1. amorphous Al<sub>2</sub>O<sub>3</sub> on an amorphous InGa<sub>3</sub>Zn<sub>2</sub>O<sub>8</sub> substrate, Al atom (bonded to 5 O at 1.81 to 2.11 Å; 2.0 Å from the defect's centre; 2.5 Å into the amorphous Al2O3 from the interface) at an O vacancy (charge 0; 1.9 Å into the amorphous Al2O3 from the interface) in a stack: HSE06 ΔSCF (remark: atoms' shifts narrowly missed their lab check; one small model of the interface; the frozen core made Al's shifts 12% off in test molecules) ΔE<sub>B</sub>(Al 2p) relative to the same atom in the defect-free system 0.60 eV
2. amorphous Al<sub>2</sub>O<sub>3</sub> on an amorphous InGaZnO<sub>4</sub> substrate, Al atom (bonded to 4 O at 1.73 to 1.82 Å; 3.0 Å from the defect's centre; 5.4 Å into the amorphous Al2O3 from the interface) at In on Al's site (charge 0; 5.1 Å into the amorphous Al2O3 from the interface) in a stack: HSE06 ΔSCF (remark: atoms' shifts narrowly missed their lab check; one small model of the interface; the frozen core made Al's shifts 12% off in test molecules) Al 2p core-level shift with respect to the mean binding energy in the interior of a-Al<sub>2</sub>O<sub>3</sub> without the defect 0.00 eV
3. HfO<sub>2</sub> (amorphous) contacted on both sides by Ti<sub>3</sub>AlC(001), Al atom (bonded to 1 F at 1.95 Å and 8 Ti at 2.72 to 3.19 Å; bonded to the added F; in the electrode's outer plane) at F on O's site (1.8 Å into the amorphous HfO2 from the electrode's outer plane) in a stack: LAK ΔSCF on r²SCAN geometries (remark: atoms' shifts narrowly missed their lab check; one small model of the interface; the stack's own moments are left out; the frozen core made Al's shifts 12% off in test molecules) ΔE<sub>B</sub>(Al 2p) relative to the same atom in the defect-free system 0.12 eV
4. sapphire (Al<sub>2</sub>O<sub>3</sub>), (H<sub>i</sub>–Y<sub>Al</sub>) defect complex, charge +1, atom: Al with 6 O at 1.78 to 2.19 Å, 2.1 Å from the defect: r²SCAN ΔSCF (remark: such values missed their lab check, which had only other elements) ΔBE(Al 2p) vs. defect-free bulk 0.59 eV, initial-state component of the aluminum 2p XPS chemical shift, referenced to the defect-free host 0.60 eV, ΔE<sub>B</sub>(Al 2p) due to final-state effects (vs. the pristine host) -0.01 eV
5. amorphous Al2O3 on amorphous In3GaZn2O8, Al atom (bonded to 5 O at 1.79 to 1.94 Å; 2.3 Å from the defect's centre; 5.5 Å into the amorphous Al2O3 from the other interface) at an O vacancy (charge 0; 4.2 Å into the amorphous Al2O3 from the interface) in a stack: r²SCAN ΔSCF on HSE06 geometries (remark: atoms' shifts narrowly missed their lab check; one small model of the interface; the frozen core made Al's shifts 12% off in test molecules) ΔE<sub>B</sub>(Al 2p) relative to the same atom in the defect-free system -0.26 eV